Calculated properties

The (112̄0) face of HfSi₂ (P6₂22) (10.6 Å film) was studied in HSE06, where its density of states within about 0.2 eV of the Fermi level equals 0.389 states/eV per atom.
A thin film exposing the (110) face of Ru₄RhAl₅ (about 9 Å thick ({310} on the underlying cubic axes), with In for the outermost Al) was studied in rev-vdW-DF2, where its density of states within about 0.2 eV of the Fermi level equals 0.863 states/eV per atom.
The (110) face of Mg₃Y₂Sc (P4/mmm) (7.8 Å film) was studied in LDA, where its density of states within about 0.2 eV of the Fermi level equals 1.353 states/eV per atom.
Pd₃CuZn (Cmcm) was studied in LDA (remark: doubtful), where its density of states within about 0.2 eV of the Fermi level equals 0.460 states/eV per atom.